Crystal & Space group & Functional & DOS(E_F) [per eV per atom] \\
\hline
rhombohedral BiCrSe2 & R-3m & r2SCAN+rVV10 & 0.14 \\